Calculated properties

elementary step HCOOH* → HCO* + OH* on Rh(211) at an Cl precoverage of 5.6 nm⁻², surface cell area 1.07 nm² / RPBE//rev-vdW-DF2 (remark: the barrier may be too high, as the path starts above the reactants' lowest state; the layer rearranges into a higher form than its reference, and a lower one may exist; the reactant is unbound in this method, so this means little) / forward barrier E_a,fwd, referenced to the adsorbed reactant 1.45 eV
gas-phase abstraction Al(CH3CH(CH3)O)(CH3)2 + Cl → Al(CH3CH(CH3)O)(CH2)(CH3) + HCl / transition-state theory with Eckart tunneling on PBE0-D3(BJ)//ωB97X-D3(BJ) (remark: overstated, as the saddle lies below the reactants; the pair may be trapped as a complex) / log10 rate constant (cm3 molecule-1 s-1, 100 °C, high-P limit) -9.4 / log10 rate constant (cm3 molecule-1 s-1, 200 °C, high-P limit) -9.3 / log10 rate constant (cm3 molecule-1 s-1, 300 °C, high-P limit) -9.4 / log10 rate constant (cm3 molecule-1 s-1, 400 °C, high-P limit) -9.5